We ran DFT-PBEsol on Cd2CrGe2 (Imm2) (in the Hg2CrGe2 lattice) and found that its magnetic moment per atom is 0.74 μ_B/atom.

We ran DFT (LDA) on Sn3Pb3C4Ge2 (P3m1) (remark: doubtful: it includes the strain energy of another functional's geometry) and found that its E_form is 0.98 eV/atom.